Computed values

Calculations on a neutral V vacancy in perovskite KVF3 in Pm-3m (40-atom cell, from the pure elements) with DFT (r2SCAN) (remark: not the ground state; doubtful: the run may have ended in a false, metastable or unconverged electronic or spin state) yield a defect formation energy of 0.96 eV.
Calculations on YbPdPb in P-62m, hexagonal with DFT-PBEsol (remark: doubtful: the average over energy may be far from the value at the Fermi level itself, and can even change the other way) yield a density of states within about 0.4 eV of the Fermi level of 4.259 states/eV per atom.
Calculations on K2NiCl5 in I4mm, tetragonal with DFT-PBEsol yield an elastic constant C44 of 5.70 GPa, a largest spin moment on one atom of 0.648 μB, a Poisson's ratio (Hill average) of 0.325, a longitudinal speed of sound in a polycrystal of 3.104 km/s, a transverse speed of sound in a polycrystal of 1.579 km/s and an elastic Debye temperature of 177.1 K.
With DFT-PBEsol, we obtain for a neutral O vacancy in beta-MnO2 in P42/mnm, tetragonal (24-atom cell) a density of states within about 0.4 eV of the Fermi level of 0.333 states/eV per atom, a spin polarisation near the Fermi level of -2.17 %, a net spin moment of the cell of 0.166 μB and a largest spin moment on one atom of 2.599 μB.
Calculations on the (010) face of InAl3As3Sb in Cm, monoclinic (4.2 Å film) with mBEEF yield an electron affinity of 3.75 eV.
Calculations on a neutral Se vacancy (site 3 of 5) in Ga6TeSe5 in P3m1, trigonal (36-atom cell, from the pure elements) with r²SCAN+SOC (remark: doubtful: it includes the strain energy of another functional's geometry) yield a defect formation energy of 3.30 eV.
Calculations on the (110) face of PuRu in Pm-3m, cubic (4.7 Å film) with DFT (LDA) (remark: doubtful) yield a work function of 3.63 eV.
Calculations on the (010) face of Ti2GeO6 in C2/c, monoclinic (12.3 Å film) with hybrid DFT (HSE06) (remark: doubtful: it includes the strain energy of another functional's geometry) yield a surface energy of 1.47 J/m2.
With MS0, we obtain for ScZrFeGe2 in C2/m, monoclinic (remark: doubtful: it includes the strain energy of another functional's geometry) an energy of formation of -0.70 eV/atom.
With hybrid DFT (HSE06), we obtain for Li2MgGeS4 in I-4 a calculated widest gap near the Fermi level of 4.089 eV and a calculated gap between filled and empty levels of 4.089 eV.
Calculations on In5PAs2Sb2 in Imm2, orthorhombic with DFT-PBEsol (remark: without LO-TO splitting) yield a top optical phonon of 305 cm-1.
Calculations on the (110) surface of half-Heusler VRuSb in F-43m (12.7 Å film) with DFT (LDA) yield an electron affinity of 4.56 eV.
With DFT (r2SCAN), we obtain for Ti2MoAl3 in Cmmm, orthorhombic a lattice constant a of 4.067 Å, a lattice constant b of 10.91 Å, a lattice constant c of 4.217 Å, a density of 4.838 g/cm³, a mean distance to the nearest neighbour of 2.699 Å and a shortest distance between two atoms of 2.688 Å.
With DFT (r2SCAN), we obtain for Ba2Pt6SnGe in C2/m, monoclinic a lattice constant a of 12.47 Å, a lattice constant b of 5.668 Å and a lattice constant c of 8.536 Å.
Calculations on substitutional K on the Cs site (site 1 of 3) in Cs3RbAg2Bi2 in Pm, monoclinic (16.7% K) with DFT (LDA) yield a calculated widest gap near the Fermi level of 0.550 eV and a calculated gap between filled and empty levels of 0.550 eV.
With hybrid DFT (HSE06), we obtain for the (101) face of Nb4NiP in P4/mcc, tetragonal (5.8 Å film) a calculated band gap of 0.00 eV.
Calculations on Sc2InN3 in Cmcm, orthorhombic with hybrid DFT (HSE06) yield a volume of 11.7 Å³/atom.
With DFT (r2SCAN), we obtain for the (0001) surface of CoTiO3 in R-3 (13.8 Å film) a work function of 4.58 eV.
Calculations on Co2NiPd2Pt5Cu6 in P1, triclinic with EAM (force field) yield a shear modulus (Hill average) of 51.77 GPa, a Young's modulus (Hill average) of 140.0 GPa, a highest zone-centre vibration of the computed cell of 255.2 cm⁻¹, an energy of mixing from Co2Ni3Pt5Cu6 and Co2Pd3Pt5Cu6 in the P1 structure of 11.09 meV/atom, a Poisson's ratio (Hill average) of 0.352 and a longitudinal speed of sound in a polycrystal of 4.034 km/s.
With r²SCAN+D3(BJ), we obtain for substitutional Se on the Te site in 1T-HfTe2 (1 in 18) a substitution energy of -0.79 eV.
Calculations on the (101) face of LaNbO4 in I41/a, tetragonal (4.9 Å film) with DFT-PBEsol yield an ionization energy of 6.90 eV.
Calculations on the (100) face of LaYO2Te in I4mm, tetragonal (8.0 Å film) with rVV10 yield a calculated band gap of 1.13 eV.
With DFT (r2SCAN), we obtain for the (100) face of Y5AsSb4 in I4/mmm, tetragonal (8.6 Å film) a work function of 3.90 eV.
With hybrid DFT (HSE06), we obtain for the (010) face of HgZn3SSe3 in Cm, monoclinic (6.0 Å film) a surface energy of 0.34 J/m2.
Calculations on MoW2Ge3Si3 in Amm2, orthorhombic with hybrid DFT (HSE06) (remark: doubtful: it includes the strain energy of another functional's geometry) yield an energy of mixing from WGeSi and MoGeSi in the Fmm2 structure of -1.739 meV/atom.
Calculations on BaSrScTiO6 in F-43m, cubic with DFT-PBEsol yield a bulk modulus of 154 GPa.
With PBEsol+SOC, we obtain for KNdW2O8 in C2/m a largest spin moment on one atom of 2.763 μB and a largest orbital moment on one atom, in size of 2.105 μB.
Calculations on a neutral native S interstitial in FeIn2S4 in I-42m, tetragonal (35-atom cell) with DFT (r2SCAN) yield a largest shift of a host atom of 0.970 Å.
Calculations on the (11-20) face of CoNiCu6 in P3m1, trigonal (3.7 Å film) with hybrid DFT (HSE06) yield a calculated band gap of 0.00 eV.
With DFT (LDA), we obtain for the (311) face of L12 ScRh3 (7.0 Å film) a density of states within about 0.2 eV of the Fermi level of 1.193 states/eV per atom.
With DFT (LDA), we obtain for WMo2SSe5 in Cm, monoclinic a hole mass (harmonic mean over directions) of 0.916 m_e.
With HISS, we obtain for a (100) thin film of WIr3 (about 9 Å thick ({0001} on the underlying hexagonal axes), with Co for the outermost Ir) (remark: doubtful) a work function of 4.53 eV.